{"compound": "Zr6CuP2", "space_group": "P-62m", "method": "hybrid DFT (HSE06)", "computed band gap [eV]": 0.0}
{"compound": "GaSe (gallium selenide)", "space_group": "#12", "method": "HSE06+D3(BJ)", "computed band gap [eV]": 2.1, "experimental value": "GaSe (hexagonal): band gap = 2.03 eV (298 K)"}
{"compound": "HfTi3N2", "space_group": "#38", "method": "hybrid DFT (HSE06)", "computed band gap [eV]": 0.0}
{"compound": "Be2HgZnS4", "space_group": "Cm", "system": "on the lattice of Be2HgZnSe4", "method": "DFT (r2SCAN)", "computed band gap [eV]": 1.7}
{"compound": "Al4AsBi3", "space_group": "R3m", "method": "optPBE-vdW", "computed band gap [eV]": 0.0}
{"compound": "Cd6S2Te3Se", "space_group": "Cm", "method": "DFT (r2SCAN)", "computed band gap [eV]": 0.6}
{"compound": "Li2PbSe3", "space_group": "#44", "method": "hybrid DFT (HSE06)", "computed band gap [eV]": 1.3}
{"compound": "Hg5STe4", "space_group": "#160", "method": "MS-B86bl", "computed band gap [eV]": 0.0}
{"compound": "MoIn2SbO8", "space_group": "#65", "method": "DFT (r2SCAN)", "remark": "not the ground state", "computed band gap [eV]": 0.9}
{"compound": "Y4AgGa", "space_group": "#123", "method": "hybrid DFT (HSE06)", "computed band gap [eV]": 0.0}
{"compound": "Ba3PtAu2Sb3", "space_group": "#155", "system": "on the lattice of Ba3PtAu2As3", "method": "DFT-PBEsol", "computed band gap [eV]": 0.0}
{"compound": "Fr3CsBr4Cl4", "space_group": "Amm2", "method": "hybrid DFT (HSE06)", "computed band gap [eV]": 3.8}